Simulation summary

Calculations on Pb3SeTe2 [Pmmn] with rSCAN (remark: doubtful: it includes the strain energy of another functional's geometry) yield a formation energy of -0.6 eV per atom. Calculations on MgLaPd2Ge2 [P-3m1] with r²SCAN yield a formation energy of -0.8 eV per atom. With r2SCAN+D3(BJ), we obtain for Nb5VMo6Si4 [C2] a formation energy of -0.5 eV per atom. Calculations on In6TeSeF14 [Cm] with SevenNet-0+D3(BJ) (machine-learned potential) yield a formation energy of -2.1 eV per atom.